First-principles data

1. TiC electrode on a HfO₂/SiO₂ bilayer (2.1 nm/0.5 nm) with the oxygen plane missing 3 of its atoms, the contact plane missing 4 and the second plane containing 3 nitrogen: PBEsol rigid separation work of separation (WoS) 9.74 J/m2
2. ThN2H2 [Pa-3]: r2SCAN+rVV10 crystal density 7.84 g/cm3, E_hull (compound itself excluded from the hull) 114 meV per atom, E_coh per atom 5.11 eV/atom [experiment: ThN2H2 (R-3m): density = 6.97 g/cm³ (powder, directly measured, not X-ray)]